Simulation summary

K2SnBr4 (C2/m), (100) surface, 18.6 Å film by N12 => calculated energy gap 2.5 eV
CV2 (Pbcn), (110) surface, 3.5 Å film by HSE06 => calculated energy gap 0.0 eV [experimental value: bulk VC0.5 (alloy, orthorhombic, Pbcn): band gap = 0 eV (a metal, no gap)]
GaAlSe<sub>3</sub> (R3c), (11-20) surface plane, 6.4 Å film by GW (G0W0 from r2SCAN) (remark: doubtful: the cells may differ in a second way, such as a distortion that only some of them made, so their differences needn't come from the stated change) => calculated energy gap 2.4 eV
Si<sub>6</sub>CSn<sub>2</sub>Ge<sub>3</sub> (C2) by HISS => calculated energy gap 0.7 eV
MnHgSe<sub>2</sub> (R-3m), (11-20) surface plane, 6.7 Å film by HSE06 => calculated energy gap 0.0 eV
Ca<sub>2</sub>B<sub>2</sub>SiO<sub>7</sub> (P-42<sub>1</sub>m), (100) surface plane, 7.1 Å film by r2SCAN+D4 => calculated energy gap 5.2 eV
Ca<sub>2</sub>Au<sub>6</sub>Sb, (10-10)-cut slab, about 11 Å thick (on the ordered crystal's own axes), with Cu for the outermost Au by HSE12s => calculated energy gap 0.0 eV
TlCdSbBr<sub>6</sub> (P312), (11-20) surface plane, 3.6 Å film by HSE06 => calculated energy gap 2.9 eV
IrSiTe (P2<sub>1</sub>/c) by HSE12s => calculated energy gap 1.5 eV
Hf<sub>2</sub>TiN<sub>3</sub> (P2<sub>1</sub>/m), (100) surface plane, 5.4 Å film by HSE06 => calculated energy gap 0.0 eV
RuIr<sub>8</sub> (I4/mmm), (110) surface plane, 22.9 Å film by HSE06 => calculated energy gap 0.0 eV
La<sub>2</sub>CoAg (P2<sub>1</sub>/m), (010) surface plane, 4.5 Å film by PBEsol => calculated energy gap 0.0 eV